Simulation summary

* bare Si(100) slab with p(2×2) dimer buckling, Si atom (in H8NSi3; bonded to 2 H and N, and to Si of the surface) of reacted trisilylamine (split into H8NSi3 (on Si) and H (on Si)), surface coverage 0.85 nm⁻²: PBEsol ΔSCF on r2SCAN+rVV10 geometries (remark: its lab check passed, but had no case like this; other products may be lower) core-level Si 2p3/2 binding energy (from the vacuum level of the adsorbate-free surface, calibrated to one measured line) 105.83 eV, core-level Si 2p3/2 binding-energy shift (relative to the substrate's own line) 1.49 eV
* hydroxyl-terminated α-Al2O3(0001) at a bridging OH coverage of 15.3 nm⁻², Si atom (bonded to 2 H and 2 Cl, and to O of the surface) of intact adsorbed SiH2Cl2, surface coverage 0.73 nm⁻²: PBEsol ΔSCF on r2SCAN+rVV10 geometries (remark: its lab check passed, but had no case like this; a bond of the surface opens) core-level Si 2p3/2 binding energy (from the vacuum level of the adsorbate-free surface, calibrated to one measured line) 106.19 eV
* bare CoSi2(111), ending in a Si-Co-Si trilayer, surface Si atom (bonded to 3 Co and 3 Si, and to N of the adsorbate; 0.1 Å below the adsorbate-free surface's top heavy atom) beside intact adsorbed aniline, coverage 0.91 per nm²: r2SCAN ΔSCF on r2SCAN+rVV10 geometries (remark: its lab check passed, but had no case like this) core-level Si 2p3/2 binding energy (from the Fermi level, calibrated to one measured line) 99.49 eV, core-level Si 2p3/2 binding-energy shift (relative to the substrate's own line) 0.10 eV, initial-state part of the Si 2p3/2 shift (relative to the substrate's own line) 0.15 eV, final-state (screening) part of the Si 2p3/2 shift (relative to the substrate's own line) -0.05 eV
* bare, unpassivated NiSi(010) (space group No. 62, Pnma setting, b shortest), surface Si atom (bonded to 4 Ni and Si, and to Cl of the adsorbate; level with the adsorbate-free surface's top heavy atom) beside intact adsorbed AlCl3, surface coverage 0.89 nm⁻²: PBEsol ΔSCF on r2SCAN+rVV10 geometries (remark: its lab check passed, but had no case like this; the thin slab distorts; the surface is metastable, as it has a lower form) core-level Si 2p3/2 binding energy (from the Fermi level, calibrated to one measured line) 100.11 eV, core-level Si 2p3/2 binding-energy shift (relative to the substrate's own line) 0.34 eV
* SiO2 (amorphous, 4.1 surface OH per nm²), Si atom (in H8NSi3; bonded to 3 H and N; one of 2 alike) of the adsorbed product of the step O-H* + SiH3(NSi2H6) → O-SiH2(NSi2H6)* + H2, surface coverage 0.69 nm⁻²: HSE06 ΔSCF on r2SCAN+rVV10 geometries (remark: its lab check passed, but had no case like this; one small patch, and a learned potential made the glass; the surface is metastable, as it has a lower form; the product may have lower forms) core-level Si 2p3/2 binding energy (from the vacuum level of the adsorbate-free surface, calibrated to one measured line) 106.65 eV, core-level Si 2p3/2 binding-energy shift (relative to the substrate's own line) -2.26 eV
* bare (0001) β-Si3N4, surface Si atom (bonded to 3 N, and to Cl of the adsorbate; 0.3 Å below the adsorbate-free surface's top heavy atom; one of 3 alike) beside reacted AlCl3 (split into Al (on N) and 3 × Cl (on Si)), surface coverage 0.67 nm⁻²: r2SCAN ΔSCF on r2SCAN+rVV10 geometries (remark: its lab check passed, but had no case like this; the surface is metastable, as it has a lower form; other products may be lower) core-level Si 2p3/2 binding energy (from the vacuum level of the adsorbate-free surface, calibrated to one measured line) 107.74 eV, core-level Si 2p3/2 binding-energy shift (relative to the substrate's own line) 0.93 eV, initial-state part of the Si 2p3/2 shift (relative to the substrate's own line) 0.92 eV, final-state (screening) part of the Si 2p3/2 shift (relative to the substrate's own line) 0.01 eV
* gaseous hexamethyldisilazane (SiMe3(NHSiMe3)), Si atom (bonded to N and 3 C; one of 2 alike), gas phase, single molecule: RPBE ΔSCF on r2SCAN+rVV10 geometries core-level Si 2p3/2 binding energy (from the vacuum level, calibrated to one measured line) 105.81 eV, core-level Si 2p3/2 binding-energy shift (relative to Si bonded to 4 H in gaseous SiH4) -1.29 eV
* gaseous octamethylcyclotetrasiloxane (OMCTS), Si atom (bonded to 2 O and 2 C; one of 4 alike), gas phase, single molecule: r2SCAN ΔSCF on r2SCAN+rVV10 geometries core-level Si 2p3/2 binding energy (from the vacuum level, calibrated to one measured line) 106.89 eV, core-level Si 2p3/2 binding-energy shift (relative to Si bonded to 4 H in gaseous SiH4) -0.21 eV, initial-state part of the Si 2p3/2 shift (relative to Si bonded to 4 H in gaseous SiH4) 0.25 eV, final-state (screening) part of the Si 2p3/2 shift (relative to Si bonded to 4 H in gaseous SiH4) -0.46 eV